1. Co in P63/mmc, cleavage through a sheet of Fe on Co sites in the (0001) plane, 4.78 Fe per nm² or 1 per 4 primitive cells of the plane, neutral cell, cut between atomic planes 1.98 Å apart: RPBE on rescaled PBEsol geometries (remark: the same calculation in PBEsol missed its lab check) relaxed ΔW_sep per Fe atom (bulk-to-surface E_seg, negative if embrittling) -0.01 eV, relative shift of the relaxed separation work from the pure-crystal value -0.1 %
2. cubic Cu in Fm-3m, cleavage along a (111) plane doped with Fe at Cu sites, Fe coverage 4.52 atoms nm⁻² or 1 per 4 primitive 1×1 cells, no net cell charge, cleavage through a 2.06 Å interlayer gap: PBEsol on rescaled r2SCAN geometries (remark: the same calculation in r2SCAN missed its lab check) relaxed ΔW_sep per Fe atom (bulk-to-surface E_seg, negative if embrittling) 0.15 eV, relative shift of the relaxed separation work from the pure-crystal value 3.3 %